Formula	Case	Functional	Result
InSb₂Se	2D sheet, 2L, parallel orientation, Sb eclipsing Sb	HSE03	D(E) averaged from about 0.2 eV below to about 0.2 eV above EF 0.340 states/eV per atom
MnSeTe	2D sheet	HSE06	D(E) averaged from about 0.2 eV below to about 0.2 eV above EF 0.240 states/eV per atom; spin polarisation near the Fermi level 67.43 %; maximum atom-resolved spin moment 3.827 Bohr magnetons